Calculated properties

Holes in barium strontium silver arsenide BaSrAg2As2 [P-3m1] was studied in r2SCAN+SOC (remark: The undoped crystal's own electrons and holes change the coefficient by 10 μV/K or more up to 10¹⁸ per cm³ at 600 K and up to 10¹⁹ at 900 K, and the second set's often at heavier doping and lower temperature too. Those values hang on the gap, and on giving electrons and holes the same relaxation time. r2SCAN usually makes a gap too narrow. HSE06 gives these bands a gap of 0.52 eV), where its maximum PF/τ at 300 K equals 4.3 ×10¹⁰ W/(m K² s), its maximum PF/τ at 600 K equals 13 ×10¹⁰ W/(m K² s) and its maximum PF/τ at 900 K equals 23 ×10¹⁰ W/(m K² s).